Computed values

PdGaO2 (space group R-3m), (11-20) surface, 4.4 Å film / PBEsol / density of states within about 0.2 eV of the Fermi level: 0.378 states/eV per atom
Sn2HfF8, sheet / PBEsol / ionization potential: 6.5 eV
CdZn3S2Se2 (space group Cm) / PBEsol / volume: 22 Å³/atom
Ti2SiN (space group P63/mmc), neutral Ti vacancy, 32-atom cell / HISS / density of states within about 0.4 eV of the Fermi level: 0.315 states/eV per atom
β-KP2SbSe6 (space group P21), neutral Se-on-Sb antisite, 40-atom cell / r2SCAN+D3(BJ) / calculated widest gap near the Fermi level: 1.151 eV / calculated gap between filled and empty levels: 0.597 eV
FeNi3P2(110) surface (space group C2/c), 13.5 Å film / HSE12s / density of states within about 0.2 eV of the Fermi level: 0.178 states/eV per atom
delafossite YCuO2 (space group R-3m), substitutional Sn on the Y site (SnY), 1 in 7 / LC-ωPBE (remark: doubtful) / calculated widest gap near the Fermi level: 5.827 eV [measured: undoped YCuO2 (phase not stated): optical gap 3.5 eV]
AgHg2AlSe4 (space group I-42m), (100) surface, 15.0 Å film / PBEsol / ionization potential: 5.9 eV
Mg2La3In (space group P4/mmm) / PBEsol / elastic constant C33: 49.19 GPa / elastic constant C44: 36.87 GPa / Poisson's ratio (Hill average): 0.283
Rb3HCl2(11-20) surface (space group P-3m1), 9.0 Å film / HSE12 / electron affinity: 0.8 eV
Mo2CoNi2Si4(10-10) surface (space group P-3m1), 13.0 Å film / HSEsol / work function: 4.8 eV
BaNb4O6 (space group P4/mmm), substitutional H on the O site (HO) (6-fold site), 1 in 24 / r²SCAN / lattice constant a: 4.201 Å / lattice constant c: 8.173 Å / mean distance from the doped site to its 2 nearest neighbours: 2.094 Å / change in volume per atom: -0.085 %